| Crystal | System | Method | Remark | Energy of the segregated solute minus that of the solute on a substitutional site in bulk Mo [eV] |
|---|---|---|---|---|
| Ca at the Σ7 (321)[-111] symmetric tilt grain boundary in bcc Mo | substituting for Mo 2.3 Å from the boundary plane, one solute atom per 0.93 nm² | r2SCAN | this method missed its lab check | -1.00 |